Q: What does RPBE on r²SCAN geometries give for Y replacing Cu at the peak of the γ-surface path for a 1/6[11-2] displacement on (111) in copper (space group Fm-3m) (remark: not checked against measurements)?
A: The E_seg at the site nearest the fault plane, negative for binding is -0.191 eV.

Q: What does PBEsol on r²SCAN geometries give for Zn replacing Nb at the peak of the γ-surface path for a 1/2[1-11] displacement on (110) in niobium (space group Im-3m) (remark: not checked against measurements)?
A: The E_seg at the site nearest the fault plane, negative for binding is -0.026 eV.

Q: What does PBEsol on r²SCAN geometries give for Bi_Si at a single Shockley stacking fault (1SSF) of type (4,2) on (0001) in silicon carbide (space group P63mc) (polytype 6H, Zhdanov numbers along the outward normal of the Si face, net charge +1) (remark: not checked against measurements)?
A: The dopant segregation energy at the site closest to the fault plane, taken from the side of the polar fault with the lower dopant energy, negative values meaning segregation is favored is 0.074 eV and the minimum segregation energy over sites near the planar fault, for the side of the polar fault on which the defect has the lower energy, negative if bound to the fault is 0.021 eV.

Task: estimate the PBEsol on r²SCAN geometries result for Fe replacing W at the peak of the γ-surface path for a 1/2[1-11] displacement on (110) in tungsten (space group Im-3m) (remark: not checked against measurements).
Answer: E_seg at the site nearest the fault plane, negative for binding -0.477 eV

Q: What does BEEF-vdW on rescaled rev-vdW-DF2 geometries give for In in place of one Co atom 0.1 Å below the Co/Si-terminated CoSi(100) surface (In relaxes off the site) (remark: the same calculation in rev-vdW-DF2 missed its lab check on pure metals)?
A: The segregation energy relative to the equivalent site 4.3 Å below the surface (negative if this site is favored) is -3.98 eV.

Q: What does r²SCAN give for Tl replacing Ga at the coherent twin interface with (111) twin plane in gallium antimonide (space group F-43m) (rotation-type twin, total supercell charge 0) (remark: not checked against measurements)?
A: The E_seg at the site nearest the fault plane, negative for binding is -0.029 eV and the Δγ per 1% of sites (dilute random solution estimate) is 0.0 mJ/m².

Task: estimate the RPBE on r²SCAN geometries result for Al replacing Pt at the coherent twin interface with (111) twin plane in platinum (space group Fm-3m) (remark: not checked against measurements).
Answer: E_seg at the site nearest the fault plane, negative for binding 0.015 eV and minimum segregation energy among sites near the fault, negative if attractive -0.017 eV

Task: estimate the RPBE on r²SCAN geometries result for Hf substituting for W at the (110) stacking fault in tungsten disilicide (space group I4/mmm) (rigid-body shift (1/4)[1-11]) (remark: not checked against measurements).
Answer: E_seg at the site nearest the fault plane, negative for binding -0.226 eV